Simulation summary

According to DFT (PBEsol), the (010) surface of GaAl2B2N5 [Imm2] (21.4 Å film) has an electron affinity (EA) of 2.16 eV.